Simulation summary

Crystal, System, Theory, Remark, Isotropic hyperfine parameter a for ¹⁷O [MHz], Electron–nuclear dipolar coupling constant T for ¹⁷O (A∥ = A_iso + 2T) [MHz]
m-hafnia, "C-Sc pair (C(O)–Sc(Hf)), charge +1, spin 1, on the O site with 3 Hf at a mean 2.08 Å, about C1 symmetry, nucleus: O with 4 Hf at 2.16 to 2.29 Å, 2.65 Å from the atom with the most spin", r2SCAN on HSE06 geometries, the ground state is unsure; in a test radical the isotropic part was over 25% off the all-electron value, -5.49, -2.11
θ-aluminum oxide, "Mg-vacancy pair (Mg(Al)–v(Al)), charge -1, spin 3/2, on the Al site with 4 O at a mean 1.77 Å and the Al site with 6 O at a mean 1.93 Å, about Cs symmetry, nucleus: O with 3 Al at 1.92 to 1.94 Å, 1 Mg at 2.13 Å and 1 O at 2.17 Å, 3.4 Å from the atom with the most spin", r2SCAN on HSE06 geometries, the ground state is unsure; in a test radical the isotropic part was over 25% off the all-electron value, -20.1, -24.0